At the PET-MAD-S 1.6 (machine-learned potential) level, C2Si (P3m1) shows a volume of 8.8 Å^3/atom.